We ran HSE on an O vacancy in the near-interface region of crystalline monoclinic ZrO2(001) on amorphous SiO2 (z = 4.6 Å into a-SiO2 (z = 0 at interface 2), bonding neighbors: 2 Si) (remark: one site in one model; a metastable level; not converged with the cell's size; this method missed its lab check) and found that its transition level above valence band of monoclinic ZrO2 (+2/+1) is 3.09 eV, its transition level below conduction band of monoclinic ZrO2 (+2/+1) is 2.12 eV, its transition level above valence band of amorphous SiO2 (+2/+1) is 3.70 eV and its transition level below conduction band of amorphous SiO2 (+2/+1) is 3.78 eV.